DFT results

* AlInN₂ (space group P4̄m2), +2% uniaxial deformation along [100]: DFT-PBEsol frequency of the lowest Γ-point optical mode (negative values denote imaginary frequencies) 203.0 1/cm
* Nb₄AuZnC₂ (space group P6̄m2), at the lattice parameters of Nb₄AuAlC₂: DFT-r2SCAN density of electronic states g(E) within roughly 0.2 eV on either side of the Fermi level 0.506 states/eV per atom